DFT results

AgGa3As2Te2 in P-4m2; DFT (PBEsol); shear modulus (Hill average): 23.60 GPa; Young's modulus (Hill average): 62.27 GPa; elastic constant C11: 90.92 GPa; elastic constant C12: 33.25 GPa; elastic constant C13: 45.61 GPa; elastic constant C33: 85.52 GPa
rhombohedral InAl<sub>7</sub>As<sub>5</sub>Bi<sub>3</sub> in R3m; PET-OMat-S+D3(BJ) (machine-learned potential); shear modulus (Hill average): 27.97 GPa; Young's modulus (Hill average): 72.02 GPa; elastic constant C11: 97.75 GPa; elastic constant C12: 36.71 GPa; elastic constant C13: 33.13 GPa; elastic constant C33: 107.1 GPa
trigonal ordered AlAs<sub>0.25</sub>Sb<sub>0.75</sub> in P3m1, under uniaxial strain of +3% in the [0001] direction, other dimensions fixed; DFT (PBEsol); calculated smallest direct gap: 0.197 eV
monoclinic W<sub>2</sub>Ta<sub>2</sub>C<sub>3</sub> in C2/m; PET-OMat-S (machine-learned potential); energy of formation: -0.33 eV per atom
tetragonal SrSiN<sub>2</sub> in I-42d; HSE06+BSE; binding energy of the lowest direct exciton: 0.396 eV; energy of the lowest bright exciton: 4.407 eV; refractive index at 589 nm with excitons: 2.357
rhombohedral ordered Hg<sub>0.4</sub>Zn<sub>0.6</sub>S in R3m; DFT (r2SCAN); mean electron mass: 0.13 electron masses
rhombohedral CaCsSCl in R3m; rVV10; energy of formation: -2.13 eV per atom
trigonal Hf<sub>4</sub>S<sub>2</sub>Se<sub>5</sub>Te in P3m1; rVV10 (remark: without LO-TO splitting); top optical phonon: 286 cm⁻¹
In4Al3As2Sb5 in R3m, +3% uniaxial strain along [0001], other dimensions held; hybrid DFT (HSE06); energy relative to the unstrained cell: 8.621 meV/atom; uniaxial stress, positive in tension: 2.926 GPa
orthorhombic GaAl<sub>2</sub>Sb<sub>3</sub> in Imm2; GW (G0W0@r2SCAN); calculated smallest direct gap: 1.855 eV
SrTaN2 in R-3m, on the lattice of CaTaN2; DFT (r2SCAN); resistivity at 300 K: 28.3 μΩ cm
monoclinic KRuO<sub>3</sub> in P2<sub>1</sub>/m; DFT (PBEsol) (remark: doubtful; without LO-TO splitting); top optical phonon: 847 cm⁻¹
BaMgLi2V2O8 in P-3; r2SCAN+D3(BJ)-ATM; mean electron mass: 4.54 electron masses
hexagonal TiMoCAs in P6<sub>3</sub>mc; DFT (PBEsol) (remark: without LO-TO splitting); top optical phonon: 648 cm⁻¹
tetragonal KZnHgGaSe<sub>4</sub> in I-4; DFT (r2SCAN); volume: 28.4 Å³ per atom
rhombohedral Co<sub>3</sub>NiGeSi<sub>3</sub> in R3; DFT (r2SCAN); energy of formation: -0.35 eV per atom
tetragonal ScAl<sub>5</sub>N<sub>6</sub> in P-4m2; evGW@r2SCAN; calculated smallest direct gap: 4.670 eV
ScVSi in P4/nmm; PBEsol+SOC; density of states within about 0.4 eV of the Fermi level: 0.879 states/eV per atom
rhombohedral PbSnSSe in R3m, at a pressure of 2 GPa; DFT (r2SCAN); lattice constant a: 4.193 Å; lattice constant c: 41.09 Å; density: 6.959 g/cm³; mean distance to the nearest neighbour: 2.938 Å; shortest distance from Pb to its first shell of neighbours: 2.939 Å; longest distance from Pb to its first shell of neighbours: 3.025 Å
rhombohedral In<sub>3</sub>Al<sub>2</sub>AsSb<sub>4</sub> in R3m, (0001)-plane biaxial strain: -1.5%; SevenNet-l3i5 (machine-learned potential); energy relative to the unstrained cell: 3.467 meV/atom; mean in-plane stress, positive in tension: -1.147 GPa
tetragonal ordered Mg<sub>0.4</sub>Zn<sub>0.6</sub>O in I-4m2, (001)-plane biaxial strain: -3%; DFT (PBEsol); volume: 11.7 Å³ per atom
B2CTe in I-42d, at 5 GPa; DFT (PBEsol) (remark: doubtful: the gap is so narrow that the bands may be crossed or inverted); calculated smallest direct gap: 0.079 eV
hexagonal Zr<sub>6</sub>PtAl<sub>2</sub> in P-62m; DFT (PBEsol); density of states within about 0.2 eV of the Fermi level: 1.099 states/eV per atom; shear modulus (Hill average): 51.70 GPa; Young's modulus (Hill average): 134.9 GPa; elastic constant C11: 189.8 GPa; elastic constant C12: 87.26 GPa; elastic constant C13: 78.00 GPa
rhombohedral SrPtAuZn in R3m; BEEF-vdW; volume: 23.6 Å³ per atom